DFT results

Calculations on the F adatom on freestanding monolayer 2H-MoS2 under 2% biaxial tensile strain with hybrid DFT (HSE06) (remark: such sites, shapes and spins missed their lab check) yield a F height above the top atomic layer in charge state 0 of 1.61 Å, a Bader charge of the F atom in charge state 0 of -0.57 e, a net spin magnetic moment (q = -1) of 0.0 Bohr magnetons, a d(F–S) to the nearest neighbour at q = -1 of 2.46 Å, a F height above the top atomic layer in charge state -1 of 1.65 Å and a Bader charge of the F atom in charge state -1 of -0.75 e.